DFT results

transition-state theory on optB88-vdW//r²SCAN+rVV10 run on a-SiO2 (4.1 OH/nm²), Ge2H6 adsorbed, supercell area 1.45 nm², p_gas = 10 Pa (remark: not checked against measurements; one patch of a glass that a learned potential made; the slab has a lower form) finished: log10 of the equilibrium site occupancy (fraction of sites) by the intact molecule at 250 °C, neglecting reactions = -5.5
r²SCAN+rVV10 run on Si0.5Ge0.5(100) 2×1 with a single Cl bonded to each dimer atom, etch step Cl2(g) → Cl (held as an anion, near the surface but with no covalent bond to it) + Cl (on the site's own Si and its neighbour Ge), with the surface's Si-Ge parted (the first reaction of Cl2 near the Si-Si back bond of (*Ge)(*GeCl)(*Si)SiCl), 1.22 nm^2 surface supercell (remark: one random arrangement of the alloy) finished: ZPE correction to the activation energy from the adsorbed state = -0.01 eV, zero-point energy correction to the transition-state energy, relative to the separated reactants = 0.00 eV, ΔZPE of adsorption before reaction = 0.01 eV, zero-point contribution to the reaction energy, referenced to the separated reactants and taken to the product = 0.03 eV
harmonic transition-state theory on r²SCAN+rVV10//rev-vdW-DF2 run on reaction Mo((CH3)3CN)(NH)* → Mo((CH3)3CNH)N* on Mo/N-terminated β-Mo2N(001) (remark: the same calculation in rev-vdW-DF2 missed its lab check on barriers; the program warned about an electronic state) finished: log10 k_fwd (s⁻¹) at 200 °C = -16.0, log10 k_fwd (s⁻¹) at 300 °C = -10.9, log10 k_fwd (s⁻¹) at 400 °C = -7.4
ωB97X-D3(BJ) run on gaseous SnMe(OMe)3, name: trimethoxo(methyl)tin finished: E_ZPE = 4.416 eV